Computed values

diamond cubic silicon, B_Si, defect with full tetrahedral symmetry, q = -1
functional: r2SCAN
mean B–Si distance over 4 neighbors of the defect B atom in a 64-site cell with one k-point: 2.095 Å
net spin magnetic moment: 0 Bohr magnetons